Computed values

Lu2ScCoC4 (space group Immm) was studied in r2SCAN, where its G-modulus equals 118.5 GPa and its E-modulus equals 291 GPa.